Calculated properties

At the RPBE level, a Fe_Co center in IrCoCu2Al4 [Cmm2, no. 35] (1 out of 4) (remark: doubtful: it includes the strain energy of another functional's geometry) shows a substitution energy E_sub of 0.36 eV.
According to WC, a PtPdTe4(0 1 0) slab [P2_1/c, no. 14] (9.9 Å thick film) (remark: doubtful: it includes the strain energy of another functional's geometry) has a γ_surf of 0.44 J/m2.
At the DFT-PBEsol level, CsRbH2 [P4/mmm, no. 123] shows a crystal density of 3.193 g/cm3, a mean distance to the closest neighbouring atom of 3.057 Å, a mean bond length at the Rb site for 6-fold coordination of 3.060 Å and a mean bond length at the Cs site for 6-fold coordination of 3.060 Å.
According to DFT-PBEsol, rock-salt HfN [Fm-3m] has a D(E) averaged from about 0.4 eV below to about 0.4 eV above E_F of 0.288 states/eV per atom.
At the MACE-MPA-0 (machine-learned potential) level, a TiIrO4(1 0 0) slab [Cmmm, no. 65] (12.7 Å thick film) shows a γ_surf of 1.04 J/m2.
According to PBE+D3(BJ), WMo2S6 [Cm, no. 8] has a mean interlayer spacing ⟨d⟩ of 6.000 Å.
At the PET-OMAD-S+D3(BJ) (machine-learned potential) level, a two-dimensional structure of WSSe [P-3m1, no. 164] (1-layer slab) shows a cleavage energy of 0.90 J/m2.
According to PBE+D3(BJ), a two-dimensional structure of rhombohedral tungsten disulphide (5 ML) has a mean distance to the closest neighbouring atom of 2.408 Å, an out-of-plane distance between the outermost atoms of 27.37 Å and a mean interlayer spacing ⟨d⟩ of 6.054 Å.
According to RPBE, In5AlAs6 [P1, no. 1] (remark: doubtful: the result may owe much to the strain of another method's geometry) has a calculated largest eigenvalue gap in the neighborhood of the Fermi level of 0.234 eV and a calculated HOMO-LUMO energy gap ΔE_HL of 0.234 eV.
At the MACE-MPA-0+D3(BJ) (machine-learned potential) level, rhombohedral cadmium metastannate shows an average volume per atom of 13.2 Å³ per atom.
At the DFT-r2SCAN level, a neutral V_Se center (site 5 of 5) in Cd6SSe5 [Cm, no. 8] (periodic cell with 24 atoms) shows an average outward displacement of the defect's nearest neighbors of -0.224 Å and a maximum host-atom displacement Δr_max of 0.931 Å.
According to DFT-PBEsol, an Al3AsSb2(11-20) slab [P3m1, no. 156] (8.5 Å thick film) has a conduction band minimum below the vacuum level of 4.28 eV.